At the LAK on r2SCAN geometries level, an H atom (neighbours In at 1.86 Å (which has 4 O), In at 2.01 Å (5 O); nearest O at 2.75 and 2.77 Å) at an O vacancy holding two H (charge +1; as two H on metals; the missing O was bonded to 2 In, 1 Ga and 1 Zn; nearest metals In at 2.1 Å, In at 2.1 Å, Ga at 2.3 Å, Zn at 2.8 Å and Ga at 3.3 Å) in amorphous In-Ga-Zn oxide (In:Ga:Zn = 3:1:2) (remark: a learned potential made the glass; this form is never the stable one in HSE06) shows a net s spin on the atom (in its PAW sphere) of 0.001 electrons.